First-principles data

At the RPBE+D3 level, the (10-10) surface of wurtzite MgSe in P63mc (18.3 Å film) shows an ionization energy of 6.2 eV.